DFT results

With HSE12, we obtain for Hg2MgZn3SSe5 (space group Cm) (remark: doubtful: it includes the strain energy of another functional's geometry) a formation energy referenced to the Cm phases of Hg2Zn4SSe5 and Hg2Mg4SSe5 of 0.076 meV/atom.